DFT results

| Crystal | Space group | Case | Theory | Remark | Result |
|---|---|---|---|---|---|
| Mg$_{4}$CdTe$_{5}$ | No. 156 | Na$_{\mathrm{i}}$ defect | r²SCAN+rVV10 | - | relaxation volume of one Na interstitial 19.5 Å3; ΔM$_{tot}$ of the cell on adding one Na atom 0.00 μB |
| ScGa$_{2}$ | No. 74 | - | r²SCAN+rVV10 | - | calculated bandgap 0.00 eV |
| Lu$_{2}$Rh$_{3}$Ge(11$\bar{2}$3) | No. 166 | - | r²SCAN | - | specific surface energy 1.72 J/m^2 |
| fergusonite LaNbO4 | C2/c | - | r²SCAN | - | ΔH$_{f}$ -3.44 eV per atom |
| HfZrO$_{4}$ | No. 14 | - | r²SCAN+rVV10 | - | bulk elastic modulus 224 GPa |
| Nd$_{3}$Rh$_{7}$Sb$_{4}$ | No. 12 | - | r²SCAN | - | bulk elastic modulus 133 GPa |
| CuTaO$_{3}$ | No. 12 | - | r²SCAN | - | energy to create one oxygen vacancy on a crystal facet 5.14 eV |
| SrCuGe$_{3}$ | No. 107 | - | r²SCAN+rVV10 | - | ΔH$_{f}$ -0.36 eV per atom |
| AgGe$_{2}$Te$_{3}$(010) | No. 71 | - | r²SCAN+rVV10 | - | vacuum work function 4.75 eV |
| CdAlSbSe(11$\bar{2}$0) | No. 160 | - | band alignment (HSE06, as a correction to r²SCAN+rVV10) | - | lower of the electron and hole barrier heights from silicon calculated with HSE06 -0.08 eV; VBO relative to Si (HSE06, lowest-energy facet, positive for a VBM below that of Si) -0.08 eV; HSE06 conduction-band discontinuity ΔE$_{C}$ at the lowest-energy face with respect to silicon 0.22 eV |
| YTa$_{7}$O$_{19}$ | No. 188 | - | r²SCAN | - | bulk elastic modulus 202 GPa |
| InAlO2 | R-3m | interstitial P | r²SCAN | may include the filling of a band, for that concentration alone | E$_{b}$ of one added P atom -4.51 eV |
| PdGe64 | R-3m | interstitial Cl | r²SCAN | with the framework broken | E$_{b}$ of one added Cl atom -1.41 eV |
| InSn3Bi | P21/m | (001) surface | r²SCAN+rVV10 | perhaps lowered by a distortion | specific surface energy 0.50 J/m^2 |
| CsBaVSe$_{4}$ | No. 11 | - | r²SCAN+rVV10 | - | crystal elongation from the Wulff construction 1.16; flatness of the equilibrium crystal habit 1.443; fractional area of the dominant set of symmetry-equivalent faces on the Wulff polyhedron 32 %; weighted surface energy of the Wulff shape 0.28 J/m^2; formation energy E$_{f}$ of 5 nm NPs -1.419 eV per atom; sphericity of the Wulff shape 0.86 |
| Cu2ZnSiTe2S2 | C2 | - | HSE | - | volume 22.2 A^3/atom |
| NbTe$_{5}$ | No. 63 | - | r²SCAN+D4 | - | sliding energy barrier 3.36 meV/Å²; energy barrier for interlayer sliding at the more resistant gap if two exist 3.36 meV/Å² |
| tetragonal Cu$_{2}$CdGeSe$_{4}$ | - | - | r²SCAN+rVV10 | - | bulk elastic modulus 67 GPa |
| Ca$_{3}$Mg$_{2}$Cu$_{2}$P$_{4}$ | No. 164 | Li$_{\mathrm{i}}$ defect | the study of a defect (r²SCAN, against HSE06's band edges) | - | energy of formation of the defect with the Fermi energy at the gap centre, in the growth limit that favours it 1.17 eV; midgap interstitial formation energy E$_{form}$ relative to the elemental phase 0.56 eV |
| Sc$_{3}$RhO$_{6}$ | No. 148 | - | r²SCAN | - | separation between the STH level and the top of the valence band 1.03 eV; stabilisation energy of the self-trapped hole relative to the delocalised hole 0.42 eV |
| BaRh6B4 | P6/mmm | (11-20) surface | r²SCAN | - | vacuum work function 3.61 eV |
| TaSe$_{3}$(10$\bar{2}$) | No. 11 | - | r²SCAN+D4 | - | specific surface energy 0.21 J/m^2 |
| Gd$_{3}$Ni$_{7}$B$_{2}$ | No. 194 | - | r²SCAN | - | crystallographic density D$_{x}$ 9.44 g/cm^3; E$_{compound}$ − E$_{competing}$ phases -14 meV atom⁻¹; cohesive energy E$_{c}$ 5.19 eV per atom; electronic density of states at the Fermi level N(E$_{F}$) 0.42 per eV per atom |
| Ba$_{2}$Ca(BO$_{3}$)$_{2}$ | No. 12 | - | r²SCAN | - | crystallographic density D$_{x}$ 4.72 g/cm^3; E$_{compound}$ − E$_{competing}$ phases -35 meV atom⁻¹; cohesive energy E$_{c}$ 6.34 eV per atom |
| Nb$_{3}$C(210) | No. 59 | - | r²SCAN | - | vacuum work function 3.94 eV |
| Zr$_{3}$Te$_{2}$S$_{4}$ | No. 156 | - | r²SCAN | - | crystallographic density D$_{x}$ 4.52 g/cm^3; E$_{compound}$ − E$_{competing}$ phases 13 meV atom⁻¹; cohesive energy E$_{c}$ 5.25 eV per atom; electronic density of states at the Fermi level N(E$_{F}$) 0.10 per eV per atom |
| HoIn(221) | No. 221 | - | GGA-PBEsol | - | vacuum work function 3.65 eV |
| CrB-type ScSi | - | Cl$_{\mathrm{i}}$ defect | r²SCAN | - | E$_{b}$ of one added Cl atom -1.01 eV; relaxation volume of one Cl interstitial 21.1 Å3; ΔM$_{tot}$ of the cell on adding one Cl atom 0.00 μB |
| LaSb2 | Cmce | - | r²SCAN+rVV10 | - | surface energy of the most stable facet and termination 0.69 J/m^2 |
| Hf$_{2}$OsRh(110) | No. 225 | - | r²SCAN | - | specific surface energy 1.94 J/m^2 |
| HoCr$_{4}$Al$_{8}$ | No. 139 | - | r²SCAN | - | bulk elastic modulus 98 GPa |
| KAuHg | No. 12 | - | r²SCAN | - | shear modulus 12 GPa; Young modulus 31 GPa |